Relaxed structures from a DFT study of an As dangling bond (backed by two Ga and one Al) near the interface of Al2O3 on As-terminated GaAs(001)

They can include metastable forms and reference structures, such as a clean host or a free molecule. Learned potentials proposed many of the starting structures, and made any amorphous part.

A reaction's end (Al56As56FGa48H5O78), relaxed in HSE06:
244
Lattice="11.3358 0 0 0 11.3358 0 -0.0883 -0.3394 31.3893" pbc="T T T"
As 9.585 3.422 0.015
F 3.195 8.087 0.109
As 3.646 3.5 0.249
As 0.955 6.368 0.255
As 7.561 7.325 0.294
As 0.881 0.391 0.367
As 10.344 10.03 0.542
H 11.234 5.353 0.625
As 4.922 10.213 0.716
As 6.607 0.626 0.914
H 3.369 7.581 0.886
Ga 8.57 5.272 1.372
Ga 11.145 2.502 1.598
Ga 2.637 5.194 1.669
Ga 5.393 2.684 1.754
Ga 0.026 8.043 1.77
Ga 5.939 8.217 1.863
Ga 2.784 11.017 1.861
Ga 8.594 10.949 2.071
As 7.079 3.98 2.996
As 4.217 6.75 2.999
As 9.828 6.676 3.108
As 1.287 3.816 3.164
As 1.442 9.474 3.209
As 4.131 1.168 3.273
As 9.948 1.161 3.296
As 7.159 9.557 3.456
Ga 5.647 5.328 4.476
Ga 8.413 2.574 4.574
Ga 11.26 5.3 4.556
Ga 2.86 8.075 4.6
Ga 0.013 10.959 4.618
Ga 2.712 2.528 4.686
Ga 8.55 8.041 4.715
Ga 5.603 11.046 4.66
As 7.052 1.123 6.026
As 9.851 3.927 6.031
As 4.221 3.959 5.985
As 1.394 6.685 5.992
As 7.014 6.687 6.035
As 4.21 9.56 6.027
As 1.372 1.044 6.08
As 9.941 9.547 6.05
Ga 5.62 2.532 7.428
Ga 11.265 2.478 7.449
Ga 0.019 8.125 7.441
Ga 5.637 8.158 7.447
Ga 8.481 10.993 7.426
Ga 2.807 5.323 7.456
Ga 8.443 5.307 7.475
Ga 2.807 10.97 7.482
As 9.893 6.74 8.848
As 4.234 1.089 8.854
As 9.872 1.062 8.882
As 1.376 3.888 8.856
As 7.032 3.899 8.89
As 4.215 6.755 8.875
As 1.395 9.539 8.885
As 7.064 9.576 8.854
Ga 2.803 2.483 10.289
Ga 8.452 2.481 10.305
Ga 5.638 5.348 10.293
Ga 11.288 5.308 10.274
Ga 2.805 8.149 10.324
Ga 8.483 8.151 10.278
Ga 11.292 10.948 10.284
Ga 5.664 11.021 10.278
As 1.386 1.03 11.671
As 4.222 3.937 11.695
As 9.834 3.942 11.707
As 1.376 6.699 11.71
As 7.082 6.736 11.721
As 4.235 9.61 11.684
As 9.861 9.556 11.729
As 7.079 1.062 11.75
Ga 11.245 2.444 13.009
Ga 5.681 2.564 13.102
Ga 11.253 8.08 13.11
Ga 5.684 8.219 13.07
Ga 2.828 11.005 13.14
Ga 2.797 5.307 13.162
Ga 8.442 5.327 13.24
Ga 8.486 10.974 13.216
As 1.35 3.766 14.435
As 9.948 1.087 14.547
As 4.253 1.186 14.486
As 4.292 6.811 14.489
As 1.375 9.491 14.458
As 7.031 9.537 14.622
As 7.032 3.884 14.685
As 9.896 6.729 14.67
Ga 11.218 5.036 15.906
Ga 2.829 8.172 15.907
Ga 0.104 10.967 15.911
Ga 5.656 11.132 15.911
Ga 2.789 2.493 15.989
Ga 5.487 5.311 16.02
Ga 8.531 2.427 16.092
Ga 8.532 8.224 16.135
As 1.925 6.063 16.991
As 3.686 10.203 17.151
As 9.549 10.169 17.152
As 1.855 0.602 17.398
As 3.688 4.353 17.426
As 10.13 3.586 17.509
As 7.051 6.677 17.512
As 7.032 1.022 17.556
H 5.935 2.109 17.727
H 1.469 6.335 18.406
Al 8.703 5.203 18.599
Al 10.03 9.837 19.421
Al 4.231 10.252 19.502
O 9.736 6.108 19.704
Al 6.387 7.385 19.732
O 10.892 8.328 19.96
O 5.053 8.718 20.011
O 5.301 0.278 20.096
O 8.401 10.126 20.125
O 8.19 4.33 20.158
O 2.564 10.296 20.178
Al 7.267 0.123 20.288
O 2.724 1.978 20.273
O 2.226 7.476 20.25
Al 1.477 0.56 20.422
O 5.478 3.239 20.429
Al 1.181 9.064 20.405
O 0.058 10.645 20.423
O 5.12 6.25 20.463
O 8.257 1.595 20.568
Al 4.44 1.786 20.581
O 0.259 1.953 20.617
O 0.358 4.624 20.634
Al 3.935 7.545 20.715
Al 7.248 3.062 20.818
O 2.842 4.669 20.821
Al 1.551 5.896 20.812
O 7.738 7.742 20.799
Al 9.887 4.755 20.933
Al 9.587 7.417 20.927
Al 1.532 3.256 20.953
Al 4.592 4.688 21.143
Al 9.984 1.655 21.294
Al 7.869 9.236 21.863
O 9.692 3.263 22.069
O 9.601 8.898 22.148
O 7.207 10.917 22.119
O 9.741 6.052 22.183
O 1.057 9.041 22.178
O 1.779 0.613 22.289
O 4.401 1.696 22.35
O 3.766 7.718 22.449
Al 10.93 10.115 22.388
O 10.148 0.397 22.503
O 1.331 6.36 22.526
O 7.01 2.905 22.593
O 1.478 3.437 22.898
O 4.849 4.52 22.858
Al 3.411 0.387 23.026
Al 2.075 7.907 23.026
O 4.145 10.24 22.954
O 6.68 8.525 23.174
Al 4.939 8.809 23.281
Al 5.449 2.611 23.444
Al 8.567 3.059 23.417
Al 1.349 1.791 23.574
Al 7.518 0.224 23.749
Al 1.311 5.05 23.717
Al 9.541 5.929 23.911
O 8.642 1.545 24.228
O 11.201 10.317 24.192
O 6.019 0.937 24.362
O 8.489 4.507 24.363
Al 10.051 0.404 24.531
O 2.747 1.13 24.497
O 8.761 7.391 24.461
O -0.029 1.79 24.612
Al 4.604 5.055 24.593
O 2.763 5.597 24.595
O 8.66 10.414 24.56
O 11.103 5.36 24.663
O 2.065 8.479 24.679
Al 6.745 7.67 24.823
O 4.966 3.323 24.951
O 6.288 5.938 25.017
O 4.931 8.244 24.95
Al 9.128 8.889 25.337
Al 0.784 9.515 25.401
Al 7.498 4.894 25.829
Al 3.486 9.004 25.822
Al 5.615 0.37 25.996
O 4.255 10.598 25.954
Al 2.865 0.544 26.183
O 7.585 8.522 26.263
O 10.74 8.743 26.296
Al -0.012 1.976 26.391
Al 2.739 6.034 26.384
O 1.922 10.345 26.388
O 10.312 0.507 26.499
O 4.157 5.041 26.481
Al 10.831 5.116 26.505
O 8.991 5.609 26.596
Al 4.741 3.39 26.725
O 4.465 1.521 26.83
O 1.714 1.865 26.813
O 6.995 0.068 26.921
O 10.624 3.455 26.969
O 6.559 3.843 26.958
O 1.148 5.611 26.97
O 3.163 7.68 26.978
Al 7.724 8.404 27.988
Al 11.13 8.674 28.116
Al 10.342 0.303 28.265
O 3.783 3.16 28.413
Al 8.835 5.648 28.37
O 7.438 6.739 28.484
Al 6.954 0.144 28.633
Al 1.726 2.351 28.556
O 10.555 5.505 28.625
O 9.418 8.605 28.617
Al 4.459 1.405 28.735
O 11.217 1.757 28.714
Al 6.814 3.582 28.729
O 1.05 7.616 28.716
O 0.208 10.334 28.657
Al 2.977 7.708 28.785
O 8.481 4.026 28.875
Al 1.052 5.732 28.917
O 5.163 -0.225 28.987
O 6.248 1.939 28.981
Al 10.552 3.523 29.046
O 8.815 0.016 29.103
O 2.676 0.897 29.058
O 1.069 3.882 29.133
O 2.915 5.896 29.092
O 4.875 7.809 29.248
O 7.125 9.543 29.214
O 2.972 9.453 29.328
O 5.672 4.872 29.4
Al 1.771 10.746 29.534
Al 3.916 4.492 29.627
Al 6.116 6.585 29.726
Al 4.777 9.556 29.715
Al 8.81 9.734 29.948
H 6.901 0.486 30.854

A reaction's end (Al56As56FGa48H5O78), relaxed in HSE06:
244
Lattice="11.3358 0 0 0 11.3358 0 -0.0883 -0.3394 31.3893" pbc="T T T"
As 9.686 3.549 0.017
H 4.887 6.364 0.109
As 3.562 3.53 0.287
As 7.614 7.417 0.269
As 0.883 0.413 0.369
As 1.838 7.228 0.517
As 10.35 10.047 0.557
As 4.873 10.175 0.727
As 6.568 0.618 0.903
Ga 8.655 5.369 1.345
Ga 11.208 2.584 1.593
Ga 5.382 2.727 1.74
Ga 2.766 5.308 1.778
Ga 0.07 8.168 1.914
Ga 5.975 8.247 1.89
Ga 2.781 11.059 1.876
Ga 8.605 11.004 2.068
As 7.107 4.04 2.958
As 9.88 6.717 3.122
As 4.316 6.812 3.099
As 1.33 3.901 3.17
As 4.154 1.207 3.277
As 9.975 1.23 3.275
As 1.484 9.584 3.325
As 7.191 9.613 3.464
Ga 5.718 5.369 4.52
Ga 8.435 2.636 4.551
Ga 11.301 5.345 4.59
Ga 2.755 2.595 4.687
Ga 2.917 8.135 4.656
Ga 8.593 8.106 4.722
Ga 0.022 11.066 4.668
Ga 5.634 11.098 4.671
As 7.088 1.18 6.025
As 4.267 4.002 6.004
As 9.873 3.971 6.039
As 1.432 6.735 6.016
As 1.41 1.129 6.105
As 7.081 6.737 6.06
As 4.259 9.622 6.064
As 9.973 9.606 6.07
Ga 5.655 2.571 7.443
Ga 8.504 11.045 7.437
Ga 11.291 2.538 7.471
Ga 2.845 5.363 7.472
Ga 8.488 5.352 7.5
Ga 0.051 8.176 7.457
Ga 5.683 8.201 7.464
Ga 2.836 11.029 7.499
As 4.267 1.135 8.873
As 9.9 1.109 8.893
As 1.406 3.938 8.875
As 7.065 3.941 8.902
As 4.251 6.798 8.885
As 9.932 6.786 8.867
As 1.425 9.588 8.895
As 7.098 9.623 8.87
Ga 2.828 2.524 10.301
Ga 8.477 2.519 10.318
Ga -0.017 5.351 10.294
Ga 5.666 5.384 10.304
Ga 2.833 8.19 10.33
Ga 8.511 8.19 10.29
Ga -0.02 10.989 10.293
Ga 5.689 11.058 10.293
As 1.41 1.067 11.678
As 4.247 3.974 11.705
As 9.86 3.978 11.718
As 1.406 6.739 11.722
As 7.109 6.771 11.728
As 4.259 9.646 11.694
As 9.887 9.592 11.738
As 7.104 1.097 11.761
Ga 11.265 2.473 13.017
Ga 5.7 2.593 13.109
Ga 11.273 8.111 13.117
Ga 5.703 8.247 13.075
Ga 2.845 11.036 13.146
Ga 2.818 5.338 13.171
Ga 8.461 5.357 13.248
Ga 8.505 11.001 13.223
As 1.37 3.792 14.44
As 4.269 1.215 14.492
As 4.313 6.838 14.494
As 1.392 9.519 14.461
As 9.967 1.111 14.551
As 7.048 9.562 14.625
As 7.05 3.91 14.689
As 9.915 6.756 14.675
Ga 11.231 5.057 15.907
Ga 2.844 8.195 15.906
Ga 0.119 10.988 15.916
Ga 5.669 11.154 15.911
Ga 2.803 2.515 15.998
Ga 5.501 5.332 16.022
Ga 8.543 2.443 16.093
Ga 8.545 8.245 16.139
As 1.937 6.085 16.986
As 3.699 10.219 17.146
As 9.561 10.19 17.154
As 1.868 0.617 17.402
As 3.701 4.378 17.429
As 10.147 3.596 17.505
As 7.062 6.686 17.51
As 7.04 1.039 17.556
H 5.943 2.125 17.725
H 1.481 6.363 18.398
Al 8.701 5.193 18.592
Al 10.02 9.819 19.418
Al 4.222 10.232 19.499
O 9.727 6.09 19.705
Al 6.376 7.366 19.73
O 10.879 8.309 19.954
O 5.037 8.694 20.007
O 5.295 0.257 20.09
O 8.18 4.307 20.143
O 8.385 10.1 20.115
O 2.212 7.452 20.248
O 2.552 10.273 20.168
Al 7.258 0.1 20.285
O 2.713 1.958 20.271
Al 1.467 0.539 20.415
O 5.465 3.215 20.415
Al 1.169 9.042 20.4
O 0.048 10.624 20.421
O 5.109 6.227 20.458
O 8.25 1.57 20.559
Al 4.429 1.761 20.575
O 0.247 1.93 20.608
O 0.344 4.6 20.629
Al 3.921 7.52 20.711
Al 7.236 3.036 20.799
O 2.827 4.648 20.816
Al 1.535 5.873 20.809
O 7.724 7.717 20.799
Al 1.518 3.234 20.95
Al 9.874 4.733 20.929
Al 9.574 7.396 20.927
Al 4.578 4.661 21.129
Al 9.974 1.629 21.285
Al 7.853 9.211 21.86
O 9.679 3.237 22.059
O 9.587 8.877 22.142
O 7.192 10.893 22.11
O 9.722 6.028 22.18
O 1.046 9.018 22.172
O 1.763 0.589 22.282
O 4.386 1.668 22.343
O 3.75 7.689 22.444
Al 10.918 10.091 22.381
O 10.134 0.372 22.495
O 1.307 6.335 22.52
O 6.994 2.867 22.573
O 4.834 4.481 22.844
O 1.456 3.411 22.895
O 4.122 10.213 22.944
Al 3.394 0.363 23.021
Al 2.057 7.878 23.021
O 6.658 8.504 23.167
Al 4.918 8.785 23.275
Al 5.433 2.589 23.43
Al 8.549 3.026 23.4
Al 1.329 1.764 23.567
Al 7.496 0.198 23.741
Al 1.284 5.027 23.713
Al 9.511 5.9 23.906
O 8.623 1.516 24.219
O 11.181 10.286 24.186
O 8.451 4.477 24.335
O 5.999 0.906 24.357
O 8.731 7.367 24.447
Al 10.028 0.37 24.519
O 2.728 1.105 24.492
O 8.637 10.385 24.549
O -0.05 1.751 24.604
Al 4.584 5.024 24.577
O 2.751 5.573 24.572
O 11.072 5.332 24.654
O 2.042 8.443 24.677
Al 6.724 7.642 24.813
O 4.964 3.297 24.944
O 4.911 8.221 24.944
O 6.255 5.911 24.995
Al 9.102 8.861 25.328
Al 0.761 9.481 25.396
Al 7.457 4.854 25.8
Al 3.465 8.977 25.817
O 4.235 10.571 25.948
Al 5.596 0.341 25.991
Al 2.843 0.51 26.174
O 7.562 8.494 26.256
O 10.709 8.718 26.288
Al -0.045 1.933 26.38
Al 2.727 6.012 26.36
O 1.904 10.308 26.38
O 10.28 0.466 26.497
O 4.136 5.011 26.466
Al 10.8 5.09 26.503
O 8.935 5.574 26.555
Al 4.724 3.365 26.72
O 4.441 1.493 26.821
O 1.681 1.816 26.81
O 6.971 0.036 26.923
O 10.587 3.416 26.941
O 1.141 5.572 26.927
O 6.537 3.816 26.957
O 3.155 7.651 26.974
Al 7.697 8.376 27.981
Al 11.1 8.649 28.106
Al 10.303 0.259 28.268
Al 8.795 5.617 28.325
O 3.807 3.138 28.417
Al 1.67 2.298 28.548
O 10.527 5.488 28.502
O 7.406 6.711 28.477
Al 6.933 0.105 28.637
O 9.39 8.574 28.619
Al 4.444 1.382 28.721
O 11.169 1.722 28.711
Al 6.797 3.551 28.726
O 1.026 7.586 28.665
O 0.186 10.305 28.66
Al 2.936 7.68 28.779
O 8.471 3.995 28.86
Al 1.021 5.689 28.852
O 5.134 -0.251 28.989
O 6.24 1.905 28.98
Al 10.524 3.502 28.994
O 8.786 -0.04 29.122
O 2.655 0.878 29.062
O 1.038 3.846 29.062
O 2.879 5.861 29.089
O 7.082 9.505 29.209
O 4.836 7.779 29.269
O 2.943 9.424 29.339
O 5.673 4.843 29.421
Al 1.747 10.722 29.542
Al 3.905 4.469 29.63
Al 6.099 6.569 29.748
Al 4.75 9.529 29.715
Al 8.768 9.665 29.978
F 0.65 5.91 30.661
H 6.862 0.445 30.839
H 4.215 6.436 31.241
